| crystal | system | method | remark | log10 of the equilibrium fractional coverage by the intact molecule, ignoring reactions (250 °C) |
|---|---|---|---|---|
| amorphous SiO2 surface with an OH density of 4.1 nm⁻² | diethylzinc adsorbed on a full inhibitor layer of (dimethylamino)trimethylsilane (bound by SiMe3(NMe2) + H* → SiC3H9* + C2H7N; 2.8 per nm²), less one molecule per cell,, surface cell area 1.45 nm², p = 10 Pa | transition-state theory on rev-vdW-DF2//r2SCAN+rVV10 | not checked against measurements; one patch of a glass that a learned potential made; the slab has a lower form; with estimated vibrations | -7.8 |